Calculated properties

| Crystal | Symmetry | System | Theory | Remark | Result | measured |
|---|---|---|---|---|---|---|
| monoclinic Mo5Re | P2_1/m | - | DFT (r2SCAN) | - | shear modulus 127 GPa; Young's modulus 333 GPa | - |
| hexagonal V3Re4N5 | P-6m2 | - | DFT (r2SCAN) | - | density 13.42 g/cm³; energy above competing phases 26 meV/atom; cohesive energy 6.39 eV/atom; states at Fermi level 0.26 per eV per atom | - |
| tetragonal Hf2TiVTe2 | P4mm | - | r²SCAN+D4 | - | volume 23 Å³ per atom | - |
| Ag3VTe4 | P-43m | - | DFT (r2SCAN) | - | electronic permittivity by r2SCAN 7.72 | - |
| monoclinic Zr6ON5 | C2/m | - | DFT (r2SCAN) | - | density 7.25 g/cm³; energy above competing phases 53 meV/atom; cohesive energy 7.14 eV/atom; states at Fermi level 0.37 per eV per atom | - |
| monoclinic Ca2Ag2Bi2Ge2(OH)2Se7 | P2_1/m | - | r²SCAN+rVV10 | - | computed band gap 0.8 eV | - |
| hexagonal ordered Hf0.75Zr0.25N | P6_3/mmc | - | DFT (r2SCAN) | - | formation energy -1.9 eV per atom | - |
| orthorhombic PbUO4 | Cmmm | - | DFT (r2SCAN) | - | formation energy -2.6 eV per atom | - |
| monoclinic K5Li5Tl2Ba5Zn6GeF36 | Cm | - | DFT (r2SCAN) | - | magnetic moment 0.0 μB per atom | - |
| monoclinic Y4Hf6Ga2N5(201) surface | C2/m | - | DFT-PBEsol | - | surface energy 1.8 J/m² | - |
| orthorhombic Ti3ReO(010) surface | Cmcm | - | DFT (r2SCAN) | - | work function 3.5 eV | - |
| monoclinic Lu12Zr10O34(BO4)(PO4) | Cm | (30-1) surface plane | DFT (r2SCAN) | may be polar | surface energy 1.2 J/m² | - |
| tetragonal Zn3TeS2 | I-4m2 | - | hybrid DFT (HSE06) | - | formation energy -0.8 eV per atom | - |
| hexagonal Ni3In2Ge | P6/mmm | - | DFT (r2SCAN) | - | shear modulus 53 GPa; Young's modulus 139 GPa | - |
| trigonal Ta2N | P-3m1 | NM calculation | DFT (r2SCAN) | - | formation energy -0.9 eV per atom | Ta2N (hexagonal): formation enthalpy = -64.7 kcal/mol, or -0.935 eV/atom (298 K) |
| AlIrBr6 | C2 | - | hybrid DFT (HSE06) | - | computed band gap 3.2 eV | - |
| alpha-HfMo2O8 | - | - | r²SCAN+U | - | density 4.66 g/cm³; energy above competing phases -7 meV/atom | - |
| orthorhombic Cs2Li2SeS(001) surface | Pmma | - | HSE06, as a correction to r²SCAN | - | ionisation energy by HSE06 at the most stable face 2.59 eV; electron affinity by HSE06 -0.87 eV | - |
| monoclinic Cu2HgSnSe3S | Cm | - | r²SCAN+rVV10 | - | magnetic moment 0.0 μB per atom | - |
| tetragonal YScGa | I4/mmm | - | DFT (r2SCAN) | - | bulk modulus 67 GPa | - |
| triclinic Pb7GdTh8SeCl47 | P1 | - | hybrid DFT (HSE06) | - | computed band gap 4.3 eV | - |
| hexagonal Ho2Zn6Si3 | P-62m | - | DFT (r2SCAN) | - | shear modulus 62 GPa; Young's modulus 154 GPa | - |
| Cs4K3Ge13 | P3m1 | - | DFT (r2SCAN) | - | formation energy -0.1 eV per atom | - |
| NbCrC | P4/nmm | - | DFT (r2SCAN) | - | largest atomic moment 1.96 μB; magnetisation 0.00 T; size of the spin polarisation at Fermi level 0.00 %; lead of parallel spins over the best other order -196 meV per magnetic atom | - |
| PtGe2O6 | P42/mnm | - | DFT (r2SCAN) | - | volume 10 Å³ per atom | - |
| cubic Ta3Ir4Al2Sb3 | P-43m | - | r²SCAN+rVV10 | - | density 12.57 g/cm³; energy above competing phases 5 meV/atom; cohesive energy 6.59 eV/atom | - |
| rhombohedral HgCd3In5Ga3S16 | R3m | - | DFT (r2SCAN) | - | electronic permittivity by r2SCAN 6.89 | - |
| RbBiO2 | C2/c | - | the study of doping limits (r²SCAN, against HSE06's band edges) | - | p-type doping limit above the valence-band top 0.33 eV | - |
| monoclinic TiSn5O12 | P2/c | - | r²SCAN+rVV10 | - | volume 12 Å³ per atom | - |
| LiMg3Ir2GaGe | P-3m1 | - | r²SCAN+rVV10 | - | volume 17 Å³ per atom | - |
| orthorhombic Zr5Ga4Si(010) surface | Cmcm | - | RPBE | - | adsorption energy of O by RPBE -1.56 eV | - |
| tetragonal Hf2Sn | I4/mmm | - | DFT (r2SCAN) | - | formation energy -0.3 eV per atom | - |